DFT results

Formula  Case  Functional  Remark  C_Q(¹⁷O) [MHz]
a-InGaZnO4 at a low density of 4.75 g/cm³  O atom (bonded to 3 In; 3.32 Å from the defect) at interstitial H (charge -1; as H on metal; nearest metals Ga at 1.6 Å, In at 2.9 Å, Zn at 2.9 Å, In at 3.1 Å and Zn at 3.1 Å)  LAK on r2SCAN geometries  such values missed their lab check; a learned potential made the glass; the structure isn't a minimum in HSE06; usually not the lowest form at this charge; includes a lasting rearrangement of the glass  2.55